When unstrained PbSe (Fm-3m) is measured, the longitudinal speed of sound is 3200 m/s (300 K, ultrasonic pulse-echo). When unstrained PbSe (NaCl type, Fm-3m) is measured, the transverse speed of sound is 1760 m/s. When unstrained PbSe (cubic, Fm-3m) is measured, the Debye temperature is 138 K (single crystal).
Task: estimate the DFT-PBE result for PbSe (space group Fm-3m) (on the lattice of PbS).
Answer: polycrystalline P-wave velocity 3.642 km/s, transverse sound velocity vt of the polycrystalline aggregate 1.945 km/s and Debye temperature from elastic constants 215.3 K

Task: estimate the MACE-MPA-0 (machine-learned potential) result for ZnHfSi2O7 (space group C2, monoclinic) (remark: without LO-TO splitting).
Answer: highest-frequency Γ mode without LO–TO splitting 1067 cm^-1